{"formula": "O interstitial near SiO2 on polar-face 4H-SiC", "case": "0.3 Å deep on the 4H-SiC side of interface 1, Si-face 4H-SiC(0001)/SiO2, 1 C + 1 Si bonds at q = 0, 2 Si bonds at q = -2", "xc": "TASK", "remark": "one site in one model; a metastable level in HSE06; its rebonding leaves an atom further out short of a bond; the same calculation in HSE06 missed its lab check", "(0/-1) charge transition level above the VBM of 4H-SiC [eV]": 2.73}